DFT results

compound & case & theory & remark & average N-Ge ICOHP for added N bonded to 3 Ge (at least one of them more than 0.6 Å above the N) [eV] & mean ICOBI bond order of N–Ge bonds for an added N atom bound to 3 Ge with at least one of them over 0.6 Å higher than itself \\
\hline
originally adsorbate-free Ge(100) with buckled dimer rows in p(2×2) order, with 9.4 N nm⁻² added by adsorption & cell area 1.28 nm² & r2SCAN+rVV10 & a rebuilt layer, which a real surface needn't reach; from a provisional projection & -6.82 & 0.85 \\